First-principles data

compound; case; method; remark; segregation energy at the most stable site, relative to the most stable site in bulk Mo (negative = bound) [eV]
C at a symmetric tilt GB (Σ11, GB plane (113), rotation axis [1-10]) in Mo (bcc); segregant areal density 1.01 nm^-2; r2SCAN; this method missed its lab check; -3.07